Calculated properties

Σ5 (210)[001] symmetric tilt CSL boundary in Al (fcc) by r2SCAN + Landauer transport (remark: this method missed its lab check) => resistance-area product 0.436 fΩ m², mean electron reflection probability 38.1 %, Landauer conductance per unit cross-sectional area 0.8745 ×10¹⁵ S/m²
Mo(CO)4 on Si-terminated hexagonal MoSi2(10-11) by r2SCAN+rVV10//rev-vdW-DF2 (remark: the same calculation in rev-vdW-DF2 missed its lab check) => ΔE_f [Mo(s), CH4(g), H2O(g), H2(g) reference] 6.93 eV